{"formula": "Sr2AgO3", "sg": "Immm", "xc": "r²SCAN", "resistivity ρ at 300 K [μΩ·cm]": 37}
{"formula": "C7S8V4", "sg": "No. 147", "xc": "r²SCAN", "remark": "the magnetic order is undecided", "largest atomic magnetic moment [μB]": 1.08, "magnetization [T]": 0.16, "absolute spin polarisation at the Fermi level [%]": 76, "energy advantage of parallel spin alignment over the best alternative arrangement [meV per magnetic atom]": 0.0}
{"formula": "Ag10CaK", "sg": "No. 191", "xc": "r²SCAN", "magnetic moment per atom [μB/atom]": 0.0}
{"formula": "As4Ga3GeLa2NaO2", "sg": "No. 156", "xc": "HSE", "V/N [Å3/atom]": 22}